Calculated properties

Within HSE06 hybrid DFT, Zn₃S₂Te (No. 119) (biaxially strained by +2.4% in the (001) plane) is found to have a volume of 23.1 Å^3/atom.
ruthenium molybdenum nitride (Ru₂Mo₃N₅) (No. 187) was studied in PET-MAD-S 1.6 (machine-learned potential), where its volume equals 10.4 Å^3/atom.
Within MACE-MPA-0 (machine-learned potential), In₂Al₅As₄Bi₃ (No. 160) (-1.6% strain applied along the [11̄00] axis) is found to have a volume of 28.5 Å^3/atom.
Within PET-MAD-S 1.6 (machine-learned potential), Hf₂Ta₂CN₃ (No. 47) is found to have a volume of 11.4 Å^3/atom.